Simulation summary

Si₃N₄ (amorphous, 4.3 NH₂ + 4.3 NH per nm²), F atom (bonded to Hf; accepting an H bond from N; F-Hf 1.95 Å) of intact adsorbed HfF4, adsorbed at a surface density of 0.86 × 10¹⁴ per cm²
functional: HSE06 ΔSCF on r2SCAN+rVV10 geometries
remark: not checked against measurements; one small patch, and a learned potential made the glass; the surface is metastable, as it has a lower form
F 1s binding energy minus that of F bonded to Hf in gaseous HfF₄: -3.63 eV

clean monoclinic HfO₂(1̄11) surface, F atom (in F5Mo; bonded to Mo; one of 2 alike) of the adsorbed product of the step MoF6 → MoF5* + F*, adsorbed at a surface density of 0.76 × 10¹⁴ per cm²
functional: HSE06 ΔSCF on r2SCAN+rVV10 geometries
remark: not checked against measurements; the product may have lower forms
F 1s binding energy minus that of F bonded to Mo in gaseous MoF₆: -3.33 eV

amorphous Al2O3 with 7.2 F per nm², F atom (in F6Mo; bonded to Mo, and to Al of the surface; one of 4 alike) of reacted MoF6 (turned into F6MoO (with O from the slab, on Al)), coverage 0.90 per nm²
functional: r2SCAN ΔSCF on r2SCAN+rVV10 geometries
remark: not checked against measurements; one small patch, and a learned potential made the glass; the surface is metastable, as it has a lower form; other products may be lower
F 1s binding energy minus that of F bonded to Mo in gaseous MoF₆: -0.52 eV
initial-state contribution to the fluorine 1s chemical shift from fluorine bonded to molybdenum in MoF₆ vapour: -0.06 eV
F 1s BE shift due to final-state effects, referenced to F bound to Mo in MoF₆ vapor: -0.46 eV

α-cristobalite SiO2(101) with 4.9 single silanols per nm², F atom (in C2H5F4W; bonded to W; accepting an H bond from O; one of 3 alike) of the adsorbed product of the step O-WF5* + BEt3 → O-WEtF4* + BEt2F (earlier: WF6 binds at O-H and loses F as HF), coverage 0.61 per nm²
functional: HSE06 ΔSCF on r2SCAN+rVV10 geometries
remark: not checked against measurements; the product may have lower forms
F 1s binding energy minus that of F bonded to W in gaseous WF₆: -2.13 eV